Simulation summary

Crystal, System, Method, Remark, Reaction energy for separately adsorbed reactants and products [eV]
the reaction MoOI2* → MoOI* + I* on Mo(111), -, rev-vdW-DF2, this method puts whole depositions too far uphill; a bond is so stretched that an adsorbate may be little more than its pieces, -0.19
elementary step RuCl2(CO)2* → RuCl2(CO)* + CO* on Ru(0001) at an N precoverage of 5.9 nm⁻², slab cell with a surface area of 1.02 nm², rev-vdW-DF2, "this method puts whole depositions too far uphill; the layer rearranges into a higher form than its reference, and a lower one may exist", -0.18